DFT results

At the DFT-r2SCAN level, a pair made of substitutional P on the C site and substitutional Mg on the Si site (P_C–Mg_Si) in 4H-CSi (P6_3mc) (on the quasi-cubic site of C and the quasi-cubic site of Si, net spin 2 μB at charge +1 and 1 μB at charge 0) (remark: the spin is unsure; such barriers missed their lab check, and real ones can be far lower) shows a classical barrier for hole capture at charge state 0 (configuration-coordinate diagram) of 0.01 eV and a Marcus barrier for valence-band hole capture by the 0 charge state of 0.01 eV. According to DD-r2SCAN, substitutional Al on the Zr site (Al_Zr) in HfO4Zr (Pc) (total magnetic moment 2 μB for q = +1 and 1 μB for q = 0) (remark: the same atoms are lower as another defect; the host also self-traps holes; from an extrapolated curve; such barriers missed their lab check, and real ones can be far lower) has a classical barrier for hole capture at charge state 0 (configuration-coordinate diagram) of 0.02 eV and a Marcus barrier for valence-band hole capture by the 0 charge state of 0.02 eV. At the DFT-r2SCAN level, substitutional Zn on the Y site (Zn_Y) in cubic O3Y2 (Y site, CN = 6 (O), d_avg = 2.28 Å, M = 0 μB (q = -1), 1 μB (q = -2)) (remark: it has rearranged away from the named sites; one charge is never the lowest (negative U); one vibration describes it poorly; one charge would lose its carrier to a band; from an extrapolated curve; such barriers missed their lab check, and real ones can be far lower) shows an Eb,n (classical, CC diagram, q = -1 before capture) of 0.53 eV and a Marcus activation energy for electron capture by the defect in charge state -1 of 0.51 eV. At the DD-r2SCAN level, a pair made of a vacancy on the O sublattice and substitutional S on the O site (V_O–S_O) in β-Ga2O3 (O sites: CN = 3 to Ga, d_avg = 1.91 Å, and CN = 3 to Ga, d_avg = 1.91 Å, M = 1 μB (q = +1), 0 μB (q = 0), metastable at q = 0) (remark: one charge is never the lowest (negative U); one vibration describes it poorly; the host also self-traps holes; such barriers missed their lab check, and real ones can be far lower) shows a classical barrier for hole capture at charge state 0 (configuration-coordinate diagram) of 1.09 eV and a Marcus barrier for valence-band hole capture by the 0 charge state of 0.75 eV. At the HISS level, substitutional Sc on the Mg site (Sc_Mg) in B1 MgO (total magnetic moment 0 μB for q = +1 and 1 μB for q = 0) (remark: the carrier changes its orbital on the way; from an extrapolated curve; such barriers missed their lab check, and real ones can be far lower) shows an Eb,n (classical, CC diagram, q = +1 before capture) of 0.03 eV. According to DD-r2SCAN, a pair made of the Mn interstitial and Au on a lattice site (Mn_i–Au_Si) in diamond cubic Si (total magnetic moment 3 μB for q = +1 and 4 μB for q = 0) (remark: may be a broken-symmetry spin state; from an extrapolated curve; such barriers missed their lab check, and real ones can be far lower) has an Eb,n (classical, CC diagram, q = +1 before capture) of 0.96 eV and a classical barrier for hole capture at charge state 0 (configuration-coordinate diagram) of 0.38 eV. According to DD-r2SCAN, C on Al's site in α-Al2O3 (R-3c) (net spin 1 μB at charge -2 and 2 μB at charge -3) (remark: one charge is never the lowest (negative U); the spin is unsure; such barriers missed their lab check, and real ones can be far lower) has an Eb,n (classical, CC diagram, q = -2 before capture) of 0.47 eV and a Marcus activation energy for electron capture by the defect in charge state -2 of 0.27 eV. At the DD-r2SCAN level, substitutional Rh on the Ti site (Rh_Ti) in rutile (O2Ti) (total magnetic moment 3 μB for q = +2 and 2 μB for q = +1) (remark: depends on the cell's size; from an extrapolated curve; such barriers missed their lab check, and real ones can be far lower) shows an Eb,n (classical, CC diagram, q = +2 before capture) of 2.02 eV and a Marcus activation energy for electron capture by the defect in charge state +2 of 1.26 eV. According to DFT-r2SCAN, a pair made of the H interstitial and substitutional O on the N site (H_i–O_N) in β-N4Si3 (on N bonded to 3 Si at 1.73 Å on average, magnetization 1 μB per cell at charge -1 and 0 μB per cell at charge -2, not the lowest-energy form at charge -2) (remark: one charge is never the lowest (negative U); the pair isn't bound at some charges; such barriers missed their lab check, and real ones can be far lower) has an Eb,n (classical, CC diagram, q = -1 before capture) of 0.38 eV. According to DFT-r2SCAN, Si on Hf's site next to a vacancy of O in monoclinic HfO2 (P21/c) (on the O site with 3 Hf neighbours at a mean 2.08 Å, net spin 0 μB at charge +2 and 1 μB at charge +1) (remark: one charge is never the lowest (negative U); the host also self-traps holes; such barriers missed their lab check, and real ones can be far lower) has a classical barrier for hole capture at charge state +1 (configuration-coordinate diagram) of 1.06 eV and a Marcus barrier for valence-band hole capture by the +1 charge state of 0.94 eV. According to DD-r2SCAN, Hf on Al's site next to a vacancy of N in wurtzite AlN (P63mc) (net spin 2 μB at charge 0 and 1 μB at charge -1) (remark: from an extrapolated curve; such barriers missed their lab check, and real ones can be far lower) has an Eb,n (classical, CC diagram, q = 0 before capture) of 0.43 eV. At the DD-r2SCAN level, the C interstitial (C_i) in zincblende AsGa (F-43m) (total magnetic moment 1 μB for q = +1 and 2 μB for q = 0, metastable configuration at q = +1) (remark: the spin is unsure; from an extrapolated curve; such barriers missed their lab check, and real ones can be far lower) shows a classical barrier for hole capture at charge state 0 (configuration-coordinate diagram) of 0.01 eV. At the DFT-HSE06 level, a pair made of a vacancy on the O sublattice and substitutional Ga on the Zn site (V_O–Ga_Zn) in B4 OZn (total magnetic moment 1 μB for q = +2 and 0 μB for q = +1) (remark: one charge is never the lowest (negative U); the pair isn't bound at some charges; such barriers missed their lab check, and real ones can be far lower) shows an Eb,n (classical, CC diagram, q = +2 before capture) of 0.13 eV, a Marcus activation energy for electron capture by the defect in charge state +2 of 0.09 eV, a classical barrier for hole capture at charge state +1 (configuration-coordinate diagram) of 0.02 eV and a Marcus barrier for valence-band hole capture by the +1 charge state of 0.02 eV. According to HISS, substitutional Fe on the Si site (Fe_Si) in N2OSi2 (Cmc2_1) (total magnetic moment 5 μB for q = -1 and 4 μB for q = -2) (remark: such barriers missed their lab check, and real ones can be far lower) has an Eb,n (classical, CC diagram, q = -1 before capture) of 0.97 eV and a Marcus activation energy for electron capture by the defect in charge state -1 of 0.83 eV. At the DD-r2SCAN level, a pair made of a vacancy on the Si sublattice and substitutional Sb on the Si site (V_Si–Sb_Si) in zincblende GeSi (chemically ordered alloy, total spin moment of 0 μ_B in the +1 charge state and 1 μ_B in the 0 charge state) (remark: the same atoms are lower as another defect; the spin is unsure; from an extrapolated curve; such barriers missed their lab check, and real ones can be far lower) shows an Eb,n (classical, CC diagram, q = +1 before capture) of 1.40 eV. At the DFT-r2SCAN level, substitutional O on the As site (O_As) in zincblende AlAs (F-43m) (total magnetic moment 1 μB for q = 0 and 0 μB for q = -1) (remark: one vibration describes it poorly; such barriers missed their lab check, and real ones can be far lower) shows an Eb,n (classical, CC diagram, q = 0 before capture) of 0.02 eV, a Marcus activation energy for electron capture by the defect in charge state 0 of 0.01 eV and a Marcus barrier for valence-band hole capture by the -1 charge state of 0.09 eV. At the DD-r2SCAN level, substitutional Rh on the Ti site (Rh_Ti) in tetragonal O3SrTi (total magnetic moment 1 μB for q = 0 and 0 μB for q = -1) (remark: depends on the cell's size; may include a distortion of the host itself; such barriers missed their lab check, and real ones can be far lower) shows an Eb,n (classical, CC diagram, q = 0 before capture) of 0.62 eV, a Marcus activation energy for electron capture by the defect in charge state 0 of 0.60 eV and a Marcus barrier for valence-band hole capture by the -1 charge state of 0.13 eV. According to DD-r2SCAN, the N interstitial (N_i) in baddeleyite (O2Zr) (total magnetic moment 0 μB for q = +5 and 1 μB for q = +4, metastable configuration at q = +5) (remark: a lower electronic state was found; one charge is never the lowest (negative U); an unsure charge correction; the host also self-traps holes; such barriers missed their lab check, and real ones can be far lower) has a classical barrier for hole capture at charge state +4 (configuration-coordinate diagram) of 0.20 eV and a Marcus barrier for valence-band hole capture by the +4 charge state of 0.16 eV. At the HISS level, a pair made of substitutional Sn on the In site and substitutional N on the O site (Sn_In–N_O) in GaInO4Zn (P2/m) (ordered cation sublattice, In site [6 O, avg. 2.19 Å] and O site [1 Ga + 3 In, avg. 2.15 Å], net moment 1 μB (charge +3) and 2 μB (charge +2), charge +2 in a metastable configuration) (remark: it has rearranged away from the named sites; one charge is never the lowest (negative U); the pair isn't bound at some charges; one vibration describes it poorly; from an extrapolated curve; such barriers missed their lab check, and real ones can be far lower) shows an Eb,n (classical, CC diagram, q = +3 before capture) of 0.14 eV, a Marcus activation energy for electron capture by the defect in charge state +3 of 0.12 eV and a Marcus barrier for valence-band hole capture by the +2 charge state of 0.70 eV. According to DFT-r2SCAN, substitutional Te on the O site (Te_O) in bixbyite In2O3 (Ia-3) (total magnetic moment 1 μB for q = +3 and 0 μB for q = +2, metastable configuration at q = +3) (remark: it has rearranged away from the named sites; one charge is never the lowest (negative U); such barriers missed their lab check, and real ones can be far lower) has an Eb,n (classical, CC diagram, q = +3 before capture) of 0.17 eV. According to DD-r2SCAN, substitutional Co on the La site (Co_La) in hexagonal La2O3 (total magnetic moment 3 μB for q = -1 and 2 μB for q = -2, metastable configuration at q = -2) (remark: it has rearranged away from the named sites; the carrier changes its orbital on the way; a real capture probably passes through an excited state; one vibration describes it poorly; from an extrapolated curve; such barriers missed their lab check, and real ones can be far lower) has an Eb,n (classical, CC diagram, q = -1 before capture) of 0.03 eV and a Marcus activation energy for electron capture by the defect in charge state -1 of 0.03 eV. At the HISS level, a pair made of substitutional Mg on the Ga site and substitutional Be on the Ga site (Mg_Ga–Be_Ga) in hexagonal GaN (total magnetic moment 1 μB for q = -1 and 0 μB for q = -2) (remark: the pair isn't bound at some charges; such barriers missed their lab check, and real ones can be far lower) shows an Eb,n (classical, CC diagram, q = -1 before capture) of 0.94 eV, a Marcus activation energy for electron capture by the defect in charge state -1 of 1.13 eV and a Marcus barrier for valence-band hole capture by the -2 charge state of 0.07 eV. According to HISS, a pair made of substitutional P on the Si site and substitutional B on the Si site (P_Si–B_Si) in α-quartz O2Si (P3_221) (total magnetic moment 1 μB for q = -1 and 0 μB for q = -2, metastable configuration at q = -2) (remark: one charge is never the lowest (negative U); the pair isn't bound at some charges; such barriers missed their lab check, and real ones can be far lower) has an Eb,n (classical, CC diagram, q = -1 before capture) of 0.07 eV, a Marcus activation energy for electron capture by the defect in charge state -1 of 0.05 eV and a Marcus barrier for valence-band hole capture by the -2 charge state of 2.20 eV.